Simulation summary

* Ti$_{6}$W$_{3}$CoNi$_{2}$ [Cmmm, no. 65]: PET-OMat-S (machine-learned potential) G$_{VRH}$ 53.27 GPa, VRH Young's modulus 144.5 GPa, Γ-point frequency of the computational cell's topmost phonon branch 297.4 cm-1, E$_{mix}$ (ref. Ti$_{2}$WCo and Ti$_{2}$WNi, both P4/mmm) 2.822 meV per atom, Voigt-Reuss-Hill Poisson ratio ν$_{VRH}$ 0.356, speed of sound (longitudinal, polycrystalline) 5.009 km s⁻¹